BeCu<sub>2</sub>SnTe<sub>4</sub> (I-4) (uniaxial [100] strain of -2.4%, laterally clamped) was studied in HISS, where its calculated band gap equals 1.2 eV.
Within HSE06, infinite-layer LaNiO<sub>2</sub> (-1% isotropic strain within the (100) plane) is found to have a calculated band gap of 0.0 eV.
CuScSe<sub>3</sub>Zn (Cm) was studied in TASK, where its calculated band gap equals 1.7 eV.
K<sub>4</sub>P<sub>2</sub>PdS<sub>8</sub> (P-1) was studied in PBEsol, where its calculated band gap equals 1.7 eV.
Within BEEF-vdW, CoSiTi (P4/nmm) is found to have a calculated band gap of 0.0 eV.
perovskite potassium tantalate was studied in DD-r2SCANH, where its calculated band gap equals 4.0 eV. Experimentally, it has a band gap of 3.5 eV (perovskite, approximate).
CdMgSSe (R3m) (+1.5% biaxial strain in the (0001) plane) was studied in HSE06, where its calculated band gap equals 2.2 eV.
Within HSE06, CsZn2BO3Cl2 (R32) (-1% biaxial strain in the (0001) plane) is found to have a calculated band gap of 5.5 eV.
Ag<sub>3</sub>AsS<sub>4</sub> (silver thioarsenate) (Pmn2<sub>1</sub>) was studied in PBEsol, where its calculated band gap equals 0.2 eV.
Within HSE06, Fr<sub>2</sub>I<sub>6</sub>KSc (Fm-3m) is found to have a calculated band gap of 3.5 eV.
RaAu2Cl6 (Immm) was studied in HSEsol, where its calculated band gap equals 0.0 eV.
Pd2AuAl3 (P4/mmm) (on the lattice of Pd2NiAl3) was studied in HSE06, where its calculated band gap equals 0.0 eV.